## Li2CdZnAs2 in No. 160
PBEsol results
volume: 19 Å^3/atom

## zinc-blende GaN in No. 216, (001) in-plane biaxial strain of -0.8%
HSE06+BSE results
n at 589 nm including e–h interaction: 2.531
observed: unstrained GaN (zincblende, F-43m): refractive index 2.25 (at 1550 nm)

## Sn2SiGe5 in No. 8, (001) in-plane biaxial strain of +3%
LDA results
remark: without LO-TO splitting
top zone-centre optical mode: 361 cm-1

## SrZn2N2 in No. 164
PET-OMAD-S (machine-learned potential) results
bulk modulus K: 120 GPa

## Ga2In4N3As3 in Pmm2
PET-OMAD-S (machine-learned potential) results
remark: without LO-TO splitting
top zone-centre optical mode: 475 cm-1

## Rh2PdGa in I4/mmm
PBEsol results
calculated energy band gap: 0.0 eV

## KNa2Hg3SbP in No. 160, in the KNa2Au3SbP lattice
r2SCAN results
mean distance to the closest neighbouring atom: 2.835 angstrom
mean first-shell distance at the Hg site: 2.605 angstrom

## VGeO4 in I-4
PBEsol results
E_f: -1.9 eV atom⁻¹

## Cr2Ni in Fmmm, on the lattice of Nb2Ni
HSE06 results
calculated energy band gap: 0.0 eV

## Mg2AuGaS4 in I-42m
r²SCAN+rVV10+SOC results
E_f: -1.1 eV atom⁻¹

## SrSnSe2 in No. 166
PBEsol results
c33: 77.11 GPa
c44: 42.07 GPa
Poisson's ratio (Voigt–Reuss–Hill average): 0.268
longitudinal wave velocity of the polycrystalline aggregate: 4.037 km s⁻¹
aggregate shear-wave velocity VS: 2.275 km s⁻¹
θD^el: 246.8 K

## NaAlSnSe4 in No. 82
LDA results
remark: doubtful
hole effective mass (harmonic mean over directions): 1.311 mₑ

## Hf4PdAl in No. 97
PET-OMat-S (machine-learned potential) results
isotropic shear modulus μ (Hill approximation): 24.65 GPa
Young's modulus (Voigt–Reuss–Hill average): 68.99 GPa
c11: 145.0 GPa
c12: 104.7 GPa
c13: 93.77 GPa
c33: 151.2 GPa

## Ir2As2TeSe in No. 4
vdW-DF2 results
E_f: -0.3 eV atom⁻¹

## CaAlAsO in No. 186
PBEsol results
softest optical mode frequency at q = 0 (negative if unstable): 75.48 cm-1
direction-averaged optical dielectric constant: 6.595
zero-frequency electronic refractive index (directional average): 2.568

## VMoP2 in No. 25, 1/1 superlattice
PBEsol+DMFT results
maximum long-time d-shell magnetic moment in the paramagnetic phase: 0.162 μB
maximum instantaneous local moment of a d shell: 1.827 μB
effective mass enhancement: 1.174

## Sn4CdTe5 in No. 87
LDA results
remark: doubtful: it includes the strain energy of another functional's geometry
E_f: -0.3 eV atom⁻¹

## Ca2HfZrSb3P in No. 6
r2SCAN results
mean Sb–neighbor distance (6 nearest neighbors): 3.021 angstrom
mean P–neighbor distance (6 nearest neighbors): 2.870 angstrom

## MgCdZnTe3 in R3m
LDA results
hole effective mass (harmonic mean over directions): 0.239 mₑ

## CsSnCO3F in No. 187
PBEsol results
average electron effective mass: 0.55 mₑ

## Li2ScAlO4 in No. 121
TASK results
hole effective mass (harmonic mean over directions): 2.684 mₑ

## La6Te4SO in No. 12, at 4 GPa
PBEsol results
volume: 27 Å^3/atom

## TaRh4Al5 in No. 123, in the TaNi4Al5 lattice
PBEsol results
calculated energy band gap: 0.0 eV

## MgZn4SSe4 in No. 119, +2% strain along [001], no Poisson relaxation
DD-r²SCANH results
calculated energy band gap: 3.1 eV

## CaNiSi2 in P63/mmc
r²SCAN+rVV10 results
calculated energy band gap: 0.0 eV

## SnSTe in C2/m, +1.6% biaxial strain in the (100) plane, other dimensions held
r²SCAN+rVV10 results
remark: without LO-TO splitting
top zone-centre optical mode: 277 cm-1

## YSc2AlN4 in R-3m, +1.6% biaxial strain in the (10-10) plane, other dimensions held
PBEsol results
calculated lowest direct band-gap energy E_dir: 1.168 eV

## ZnSiO3 in No. 161
HSE06 results
calculated lowest direct band-gap energy E_dir: 5.848 eV
hole effective mass (harmonic mean over directions): 2.075 mₑ
isotropic shear modulus μ (Hill approximation): 155.9 GPa
Young's modulus (Voigt–Reuss–Hill average): 390.6 GPa
c11: 543.4 GPa
c12: 203.2 GPa

## AgNi2VS4 in No. 111, -1.2% uniaxial strain parallel to [110]
r2SCAN results
mean ε_trans: 0.481 %

## Na2ZnSnSe4 in No. 121
PBEsol results
E_f: -0.7 eV atom⁻¹

## CsRhF6 in No. 148
SevenNet-0 (machine-learned potential) results
bulk modulus K: 12 GPa

## La3YSe6 in No. 156
r2SCAN results
remark: without LO-TO splitting
top zone-centre optical mode: 195 cm-1